Simulation summary

## HfTa2Nb3N6 (P-6m2), O substituting for N (next to 6 Nb), 1 in 24
HISS results
near-Fermi-level density of states (DOS, window half-width ≈ 0.4 eV): 0.136 states/eV per atom

## scandium hafnium antimonide Sc3Hf2Sb3 (P6_3/mcm)
mBEEF results
near-Fermi-level density of states (DOS, window half-width ≈ 0.4 eV): 0.615 states/eV per atom

## ordered LaIr2Sn1.5Ge0.5 (P-4m2)
vdW-DF-cx results
near-Fermi-level density of states (DOS, window half-width ≈ 0.4 eV): 0.572 states/eV per atom

## Sn3SbBi3 (P-1), Al_Sn defect (site 2 of 3), 8.33% Al
DFT-r2SCAN results
near-Fermi-level density of states (DOS, window half-width ≈ 0.4 eV): 0.491 states/eV per atom

## intermetallic YSc2Rh3 (P4/mmm)
HSEsol results
near-Fermi-level density of states (DOS, window half-width ≈ 0.4 eV): 0.285 states/eV per atom

## La2CuZn4Al3 (P-4m2), neutral La-on-Zn antisite (site 3 of 3), 30-atom cell
DFT-HSE06 results
near-Fermi-level density of states (DOS, window half-width ≈ 0.4 eV): 0.358 states/eV per atom

## Ti2Sn (P63/mmc), Sb substituting for Sn, 25% Sb
DFT (LDA) results
near-Fermi-level density of states (DOS, window half-width ≈ 0.4 eV): 0.956 states/eV per atom

## intermetallic Pd2NiZn (P4/mmm), Cd_Zn defect, 1 in 8
DFT-r2SCAN results
remark: doubtful: the cells may be in different spin or electronic states, so their differences needn't come from the stated change
near-Fermi-level density of states (DOS, window half-width ≈ 0.4 eV): 0.702 states/eV per atom

## intermetallic Ga3Bi (P4mm), In_Bi defect, 1 in 8
DFT-r2SCAN results
near-Fermi-level density of states (DOS, window half-width ≈ 0.4 eV): 0.393 states/eV per atom

## titanium antimonide Ti5Sb3 (I4/mcm)
r²SCAN+rVV10 results
near-Fermi-level density of states (DOS, window half-width ≈ 0.4 eV): 0.905 states/eV per atom

## GeSi12C3 (Cm), B_C defect (site 1 of 3), 1 in 6
DFT-r2SCAN results
near-Fermi-level density of states (DOS, window half-width ≈ 0.4 eV): 0.081 states/eV per atom

## ordered TaW2.5Mo0.5N4 (P1), V_W[0] defect (site 2 of 5), 32-atom cell
MS0 results
near-Fermi-level density of states (DOS, window half-width ≈ 0.4 eV): 0.354 states/eV per atom